[r2SCAN+rVV10] TlCoPt3O8 in R-3m: formation enthalpy = -0.77 eV/atom
[GGA-PBE] K2MnVF6 in Fm-3m: maximum local magnetic moment = 4.12 Bohr magnetons, saturation magnetization = 0.16 T, energetic preference for ferromagnetism over the lowest-lying alternative ordering = -32 meV per magnetic atom